Calculated properties

[HSE] FeLa₂MgSe₆ (#148) (remark: doubtful): formation enthalpy = -1.32 eV atom⁻¹
[r²SCAN] Ca₃NF₃ (#221): formation enthalpy = -3.10 eV atom⁻¹
[rMS-RPBEl] Zr₂InScN₄ (#65): formation enthalpy = -1.07 eV atom⁻¹
[PET-OMat-S (machine-learned potential)] Al₄ZrY (#216): formation enthalpy = -0.52 eV atom⁻¹
[GGA-PBEsol] InHf₃N (#63): formation enthalpy = -0.95 eV atom⁻¹
[HSE] Ga₅RhLa (#123) (remark: doubtful: it includes the strain energy of another functional's geometry): formation enthalpy = -0.67 eV atom⁻¹
[GGA-PBEsol] CdAg₂SiTe₄ (#121): formation enthalpy = -0.12 eV atom⁻¹
[DFT-LDA] InBiS3 (C2/m): formation enthalpy = -0.61 eV atom⁻¹
[GGA-PBEsol] Al₆Cu₂RuFe₃ (#107): formation enthalpy = -0.38 eV atom⁻¹
[vdW-DF-cx] Nb₃ZrC₂N₂ (#156) (remark: doubtful: it includes the strain energy of another functional's geometry): formation enthalpy = -0.94 eV atom⁻¹
[HSE] VCaO₂ (#166) (remark: not the ground state): formation enthalpy = -2.70 eV atom⁻¹
[MS2] Sc2AuAg (P4/mmm) (remark: doubtful: it includes the strain energy of another functional's geometry): formation enthalpy = -0.58 eV atom⁻¹
[r²SCAN] ZnMg₄S₂SeTe₂ (#8): formation enthalpy = -1.21 eV atom⁻¹
[HSE] Al₄N₃P (#25): formation enthalpy = -1.08 eV atom⁻¹
[SevenNet-0+D3(BJ) (machine-learned potential)] Ge₃Ga₃Sb₃SeS₂ (#157): formation enthalpy = -0.28 eV atom⁻¹
[mBEEF] GaSrPO (#156): formation enthalpy = -1.77 eV atom⁻¹